Crystal  System  Theory  Remark  Rh 3d5/2 core-electron binding energy (CEBE) from E_F on a scale anchored to one measured line [eV]  Rh 3d5/2 core-level shift with respect to the substrate line [eV]
clean Rh(111) surface  surface Rh atom (bonded to 9 Rh, and to Cl of the adsorbate; 0.1 Å above the adsorbate-free surface's top heavy atom; one of 4 alike) beside intact adsorbed NbCl5, coverage 1.01 per nm²  PBEsol ΔSCF on r2SCAN+rVV10 geometries  its lab check passed, but had no case like this; at best metastable, as a reacted form is lower  306.87  -0.35